Calculated properties

Na6UMo4O18 (P-1) by r2SCAN shifted to the HSE06 gap → refractive index at 589 nm at 46° to the c axis 1.87, n(589 nm) at 28° from the b axis 1.88, refractive index at 589 nm in a direction 42° from the a axis 1.89
triclinic C15H19NO4 (P-1, no. 2) by r2SCAN+rVV10 shifted to the HSE06 gap → n(589 nm) at 38° from the b axis 1.58, refractive index n for 589 nm light polarised nearly normal to the b–c plane 1.79, refractive index at 589 nm at 29° to the c axis 1.87
orthorhombic RbYSe2O6 (Pnma, no. 62) by r2SCAN shifted to the HSE06 gap → na(589 nm) 1.71, nb(589 nm) 1.82, refractive index nc at 589 nm 1.78
Cs2BaSnO4 (I-4) by r2SCAN+rVV10 shifted to the HSE06 gap → index of refraction at 589 nm for light polarized perpendicular to the c-axis 1.82, refractive index nc at 589 nm 1.78